DFT results

bixbyite Sc2O3, strontium-for-scandium substitution, substitutional site 8a, coordination number 6 with O ligands, mean bond length at the site 2.12 Å by DD-RSH-CAM (remark: a lower state may be missing; this method missed its lab check) -> lower end of the stable charge-state range -1 e
amorphous ternary oxide containing gallium and zinc in a mole ratio of 2 to 1, O atom (bonded to 3 Ga; 3.14 Å from the defect) at an O vacancy (charge 0; the missing O was bonded to 2 Ga and 1 Zn; nearest metals Ga at 1.4 Å, Ga at 1.7 Å, Zn at 2.1 Å, Ga at 3.5 Å and Ga at 3.8 Å) by HSE06 on r²SCAN geometries (remark: such values missed their lab check; a learned potential made the glass) -> electric quadrupole coupling constant C_Q of the O-17 nucleus 5.11 MHz
sapphire (Al2O3), yttrium-for-aluminum substitution paired with hydrogen in an interstitial position, charge -1, atom: O with 3 Al at 1.82 to 1.93 Å and 1 Y at 2.10 Å, 2.1 Å from the defect by r²SCAN ΔSCF (remark: such values missed their lab check) -> binding-energy shift of the O 1s photoemission peak from its position in the defect-free material -0.87 eV, initial-state contribution to the O 1s core-level shift relative to the perfect crystal -0.81 eV, final-state contribution to the O 1s core-level shift relative to the perfect crystal -0.06 eV
interstitial O near the interface of SiO2 on Si3N4, 5.8 Å into the amorphous SiO2 from interface 1, bonded to 1 O + 1 Si at charge 0, bonded to 2 Si at charge -2 by TASK (remark: one site in one model; the defect moves or rebonds away from this site; its depth differs with its charge; the same calculation in HSE06 missed its lab check) -> effective correlation energy U (negative for negative-U behavior), charge state -1 -1.27 eV
one hafnium atom on an unsupported 1H-phase MoTe2 monolayer with one tellurium vacancy on the upper side by r²SCAN+rVV10 (remark: this method missed its lab check) -> binding energy at the most stable site, relative to the free atom (positive = bound) 7.16 eV, saddle-point energy for passing through, measured from the free-atom limit -4.96 eV, energy at the most stable site relative to bulk Hf -0.48 eV, transition-state energy of through-layer migration, bulk hafnium as reference 1.73 eV, lowest-energy-site energy with respect to an adatom on the pristine monolayer -5.02 eV, energy at the through-sheet saddle point with respect to an adatom on the defect-free sheet -2.81 eV
monoclinic HfO2(010) between TiN(001) electrodes with 7.5 more O per nm², N atom (bonded to 4 Ti at 1.97 to 2.21 Å; 2.4 Å from the defect's centre; 0.5 Å into the electrode from the electrode's outer plane) at interstitial F (0.6 Å outside the electrode's outer plane) in a stack by r²SCAN ΔSCF (remark: atoms' shifts narrowly missed their lab check; one small model of the interface; includes a wider rearrangement of the stack; atoms move off their sites) -> N 1s BE shift vs. the same atom without the defect -0.68 eV
Cl-terminated Si(100)-(2×1) (one Cl per dimer atom), one impact of a neutral 50 eV Ar atom, incident at 55° from the normal, on a line that passes 0.91 Å from Cl 1.9 Å above the top and 1.65 Å from Si 1.2 Å below the top, slab at 0 K by r²SCAN molecular dynamics (remark: one trajectory, not a mean) -> largest depth attained by Ar along the inward normal from the uppermost host atom (negative above it) 0.52 angstrom, distance of closest approach between the projectile and any Cl atom 1.51 angstrom, distance of closest approach between the projectile and any Si atom 2.12 angstrom, largest kinetic energy acquired by a recoiling Si atom of the target 3.82 eV, largest kinetic energy acquired by a recoiling Cl atom of the target 18.05 eV
amorphous ternary oxide containing indium and zinc in a mole ratio of 5 to 1, nearest metal to an H on metal at an O vacancy holding two H (charge +2) by r2SCAN (remark: such values missed their lab check, which had only other elements; a learned potential made the glass; some sites include a lasting rearrangement of the glass) -> mean abs(C_Q) of ¹¹⁵In over 4 sites where the atom is In 170 MHz, minimum magnitude of the ¹¹⁵In quadrupolar coupling constant C_Q over 4 In sites 116 MHz, largest absolute ¹¹⁵In quadrupole coupling constant C_Q among 4 sites where the atom is In 279 MHz, ¹¹⁵In C_Q magnitude std. dev. (1σ, 4 In sites) 74 MHz